compound	system	functional	remark	Gibbs energy of reaction at 25 °C [kJ/mol]
process H2O + SiF2(OH)(OSiF3) → SiF3(OH) + SiF2(OH)2 in the aqueous phase	undissociated molecules at 1 mol/L in pure water, no explicit solvent	ωB97M-V/C-PCM//B3LYP-D4	checked against only a few measurements	-10.4
process CH3C(O)OOH + SiF(SiH3)3 → CH3COOH + SiF(SiH3)2(OSiH3) in the aqueous phase	undissociated molecules at 1 mol/L in pure water, no explicit solvent	ωB97M-V/C-PCM//B3LYP-D4	checked against only a few measurements	-521.4